[rev-vdW-DF2] CH3F adsorbed on N/Ti-terminated TiN(100) (remark: this method missed its lab check): adsorption energy ΔE_ads (exothermic negative) = -0.38 eV, ΔE_form with CH4, HF and H2 gases as the energy reference = 0.73 eV
[transition-state theory on ωB97M-V//r2SCAN+rVV10] hydrogen-covered silicon (001) 2×1 surface, reaction Ge2H6(g) + H* → GeH3* + GeH4(g) (exchange with a surface group; the molecule's Ge atom gives one of its own H atoms to the leaving group, and takes the surface's) at a surface Ge atom next to Ge, surface cell area 2.36 nm² (remark: not checked against measurements): log10(rate/s⁻¹) per free site from the gas at 1 Torr, 400 °C = -7.0, log10(rate/s⁻¹) per free site from the gas at 1 Torr, 600 °C = -4.6, log10(rate/s⁻¹) per free site from the gas at 1 Torr, 800 °C = -3.0, log10(rate/s⁻¹) per free site from the gas at 1 Torr, 1000 °C = -1.9, lg(k/s⁻¹), adsorbed state → TS, at 400 °C = 0.6, lg(k/s⁻¹), adsorbed state → TS, at 600 °C = 3.7
[LAK on r2SCAN geometries] a-InZnO (In:Zn = 1:5), H atom (neighbours In at 1.74 Å (which has 4 O), In at 2.35 Å (4 O); nearest O at 2.85 and 2.97 Å) at an O vacancy holding two H (charge 0; as two H on metals; the missing O was bonded to 3 In; nearest metals In at 2.0 Å, In at 2.3 Å, In at 2.8 Å, Zn at 3.5 Å and Zn at 3.6 Å) (remark: such values missed their lab check, which had only other elements; a learned potential made the glass): ²H NMR quadrupolar coupling parameter C_Q = 0.067 MHz, asymmetry parameter of the nuclear quadrupole interaction = 0.11
[r2SCAN+rVV10] wurtzite GaN with Sb on 33.3% of the cation sites, stress-free, one quasi-random Ga32Sb16N48 cell, single domain (remark: not checked against measurements): e31 = -0.64 C/m2, e15 = -0.05 C/m2, piezoelectric modulus e31,f of a laterally clamped film = 0.25 C/m2
[HSE06 hybrid DFT] substitutional O on the S sublattice next to an adjacent V_S in the same S sublayer of unsupported monolayer 2H-MoS2 (remark: such sites, shapes and spins missed their lab check): total magnetic moment (spin only) in charge state +1 = 1 μ_B, nearest-neighbor distance of the O atom (to Mo) in the +1 charge state = 2.00 Å, net Bader charge of O in the +1 charge state = -1.08 e, total magnetic moment (spin only) in charge state 0 = 0.0 μ_B, nearest-neighbor distance of the O atom (to Mo) in the 0 charge state = 2.02 Å, net Bader charge of O in the 0 charge state = -1.08 e
[PBEsol on HSE06 geometries] zircon-type hafnium(IV) silicate, N_{O}-H_{i} complex, charge -1, spin 1/2, about C1 symmetry, nucleus: H with 1 N at 1.03 Å and 1 Hf at 2.39 Å, part of the defect, 2.98 Å from the atom with the most spin (remark: this charge is never the stable one; not a gapped ground state in this method): isotropic ¹H HFCC a_iso = 4.50 MHz, ¹H anisotropic hyperfine constant b (A∥ = a + 2b) = 2.00 MHz, Voronoi spin population of the atom = 0.011 electrons
[HSE06 (relaxed in HSE06)] substitutional Cl at the O site in amorphous InGaZnO4 quenched at 3 K/ps, O site with d(O–Zn) = 1.98 Å and d(O–In) = 2.15, 2.17, 2.19 Å in the defect-free cell, ε_F at CBM, μ = ½E(Cl2) and ½E(O2) (remark: a learned potential made the glass; not checked against measurements; one site in one model): charged-state formation energy (q = +1) = 2.09 eV
[CCSD(T)//ωB97X-D3(BJ)] gas-phase ion-pair formation e⁻ + HfMe4 → HfMe3⁺ + CH3⁻ + e⁻ (remark: not checked against measurements): thermochemical threshold at 0 K = 9.72 eV